We ran HSE on CdZn3S3Te in P3m1 (under an applied pressure of 1 GPa) and found that its lowest ω_opt(Γ) (< 0 if imaginary) is 39.60 cm-1. When Ba3SrC8 in C2 is calculated with r²SCAN, the lowest ω_opt(Γ) (< 0 if imaginary) is 46.42 cm-1.